First-principles data

dimerized Si0.5Ge0.5(100) with OH at the Si end and H at the Ge end of each dimer, on alternating sides of the row, etch step (*Ge)2(*GeH)Si(OH) + HF(g) + HF(g) → (*Ge)2(*GeH)SiF + HF(g) + H2O(g) (HF replacing OH, with a second HF as the proton's relay), Si site with initial bond lengths Si-O 1.66 Å and Si-Ge 2.39, 2.39, 2.46 Å, breaking the 1.66 Å bond, 1.22 nm² cell by transition-state theory on HSE06-D3(BJ)//r2SCAN+rVV10 with a ωB97M-V cluster correction (remark: r2SCAN+rVV10 missed its lab check on barriers; one random arrangement of the alloy) -> log10 of the rate constant of crossing the barrier in s⁻¹ (from the adsorbed state, 25 °C) -5.7, log10 of the rate constant of crossing the barrier in s⁻¹ (from the adsorbed state, 250 °C) 1.9, log10 of the rate constant of crossing the barrier in s⁻¹ (from the adsorbed state, 600 °C) 5.9
α-cristobalite SiO2(101) with 4.9 NH2 per nm², etch step (*O)3Si(NH2) + HF(g) + H2O(g) → (*O)2SiF(NH2) + *OH + H2O(g) (HF breaking the Si-O back bond, with H2O as the proton's relay), 1.63 nm² cell by transition-state theory on r2SCAN+rVV10 (remark: this method missed its lab check on barriers; a lower path may exist; the products lie above the transition state; the surface is metastable, as it has a lower form) -> log10 of the rate constant of crossing the barrier in s⁻¹ (from the adsorbed state, 25 °C) -11.3, log10 of the rate constant of crossing the barrier in s⁻¹ (from the adsorbed state, 250 °C) -1.5, log10 of the rate constant of crossing the barrier in s⁻¹ (from the adsorbed state, 600 °C) 3.8